Computed values

low-density non-crystalline InGaZnO$_4$ (mass density 5.24 g/cm³), O atom (bonded to 2 Ga and 1 Zn; 3.60 Å from the defect) at interstitial H (charge -1; as H on metal; nearest metals Ga at 1.6 Å, Ga at 2.5 Å, In at 2.7 Å, Ga at 3.2 Å and Ga at 3.8 Å) by r²SCAN (remark: not checked against measurements; a learned potential made the glass; usually not the lowest form at this charge; without the cell's charged background, about 0.2 eV higher per unit of positive charge; with the core hole its sign may differ) → O 1s binding energy shift in the initial-state approximation, relative to the O mean in the pristine film -0.55 eV, initial-state contribution to the O 1s binding energy shift, referenced to the same atom with no defect present 0.00 eV